compound & space group & case & method & remark & result & experimental value \\
\hline
intermetallic MgPt2In & - & slab cut parallel to the (100) plane, about 8 Å thick ({110} on the underlying tetragonal axes), with Al for the outermost In & MS-PBEl & - & density of states within about 0.2 eV of the Fermi level 0.427 states/eV per atom & - \\
BiSb3Si6S18 & P3 & - & PBEsol & doubtful: the cell and its end members may not have kept one structure & energy of mixing from Bi2Si3S9 and Sb2Si3S9 in the P63/m structure 0.728 meV/atom & - \\
Cs4Ba2Cl4IBr3 & Amm2 & - & HSE06 & - & density 3.253 g/cm³; mean distance to the nearest neighbour 3.227 Å; lattice constant a 8.405 Å; lattice constant b 8.411 Å; lattice constant c 18.99 Å; mean distance from Ba to its 6 nearest neighbours 3.060 Å & - \\
Sc3Ru2Co & C2/m & Mo substituting for Ru, 1 in 8 & r2SCAN+rVV10 & - & density of states within about 0.4 eV of the Fermi level 0.640 states/eV per atom & - \\
CrMgP2O7 & C2 & neutral vacant O site (Va_O) (site 3 of 4), 33-atom cell, from the pure elements & PBEsol & - & formation energy 4.24 eV & - \\
Pb3S2Se & P21/m & - & r²SCAN & - & shortest distance between two atoms 2.948 Å & - \\
Hf2Pt2Se5Te3 & Pm & Sb substituting for Se (site 3 of 5), 1 in 10 & r2SCAN+D3(BJ) & - & density of states within about 0.4 eV of the Fermi level 0.231 states/eV per atom & - \\
AgCuAl2S4 & I-42m & (100) surface, 13.3 Å film & PBEsol & - & ionization potential 5.91 eV & - \\
Cr5Al & P4/mmm & - & PBEsol & doubtful & calculated band gap 0.00 eV & - \\
In2ZnGeN4 & I-42m & - & LDA & doubtful: it includes the strain energy of another functional's geometry & formation energy -0.34 eV/atom & - \\
ScIrNiIn & F-43m & neutral Ni vacancy, 32-atom cell, from the pure elements & r²SCAN & - & formation energy 0.11 eV & - \\
potassium sodium antimonide KNa2Sb & - & slab cut parallel to the (110) plane, about 8 Å thick & HSE06 & - & ionization potential 3.52 eV & - \\
lithium ruthenium bromide Li2RuBr6 & P-31m & - & MACE-MPA-0 (machine-learned potential) & doubtful: it includes the strain energy of another functional's geometry & formation energy -0.98 eV/atom & - \\
cesium potassium carbide CsKC2 & Pnma & (010) facet, 11.7 Å film & HISS & - & calculated smallest direct gap 3.883 eV & - \\
Zn4SSe2Te & Amm2 & neutral Zn vacancy (next to 2 S and 2 Se), 32-atom cell, from the pure elements & HSE06 & doubtful: it includes the strain energy of another functional's geometry & formation energy 3.77 eV & - \\
scandium silver tin selenide ScAgSn2Se4 & P2/m & neutral vacant Sn site (Va_Sn) (site 1 of 2), 32-atom cell, from the pure elements & SevenNet-0 (machine-learned potential) & - & formation energy 0.08 eV & - \\
ZrS3 & P21/m & - & HSE06+D3(BJ) & - & calculated widest gap near the Fermi level 1.879 eV; calculated gap between filled and empty levels 1.879 eV & optical gap = 2.2 eV (ZrSe3 type, optical absorption) \\
Pd2CuSn & P4/mmm & neutral Pd vacancy (next to 4 Cu, 4 Pd and 4 Sn), 32-atom cell & rev-vdW-DF2 & - & density of states within about 0.4 eV of the Fermi level 0.476 states/eV per atom & - \\
Pt3ZrSe5Te3 & P3m1 & neutral vacant Se site (Va_Se) (site 3 of 5), 36-atom cell, from the pure elements & LAK & doubtful: it includes the strain energy of another functional's geometry & formation energy 1.24 eV & - \\
Ca2RuRhO6 & C2/m & (110) surface, 11.9 Å film & PBEsol & - & surface energy 1.63 J/m2 & - \\
hafnium zirconium titanium nitride HfZrTi2N4 & P4mm & (110) facet, 8.8 Å film & LDA & doubtful: it includes the strain energy of another functional's geometry & surface energy 1.81 J/m2 & - \\
Ta2Se3 & P21/m & (110) surface, 11.9 Å film & GAM & doubtful: it includes the strain energy of another functional's geometry & surface energy 0.80 J/m2 & - \\
BaMg2Sb2 & C2/c & Se substituting for Sb, 1 in 16 & PBEsol & doubtful & net spin moment of the cell 0.968 μB & - \\
Al2Ni2TaTiSi2 & Pmm2 & - & SCAN+rVV10 & - & formation energy -0.34 eV/atom & - \\
Si3CGe2 & Cm & neutral Ge self-interstitial (Ge_i), 36-atom cell, from the pure elements & BEEF-vdW & doubtful: it includes the strain energy of another functional's geometry & formation energy 3.29 eV & - \\
V6Hg2N & P4/mmm & - & PBEsol+DMFT & - & calculated band gap 0.00 eV & - \\
In5GaSe6 & P3m1 & Pb substituting for In (site 2 of 5), 1 in 20 & MACE-MPA-0+D3(BJ) (machine-learned potential) & - & substitution energy 0.93 eV & - \\
Sc4Ge2O & I4/mmm & - & PBEsol & - & elastic constant C33 152.0 GPa; elastic constant C44 40.31 GPa; Poisson's ratio (Hill average) 0.281; longitudinal speed of sound in a polycrystal 6.174 km/s; transverse speed of sound in a polycrystal 3.405 km/s; elastic Debye temperature 434.1 K & - \\
magnesium cadmium zinc selenide Mg2CdZn2Se5 & P1 & neutral vacant Se site (Va_Se) (next to 4 Mg), 30-atom cell & HSE06 & - & calculated widest gap near the Fermi level 1.925 eV; calculated gap between filled and empty levels 1.925 eV & - \\
strontium zinc oxide SrZnO2 & Pnma & (010) facet, 5.0 Å film & rigid-ion Morse (force field) & - & surface energy 1.38 J/m2 & - \\
magnesium cadmium zinc telluride MgCd2ZnTe4 & Cm & - & PBEsol & - & electron effective mass 0.10 m_e & - \\
intermetallic Sc4Ir2Pt & R-3m & - & PBEsol & - & density of states within about 0.2 eV of the Fermi level 0.508 states/eV per atom & - \\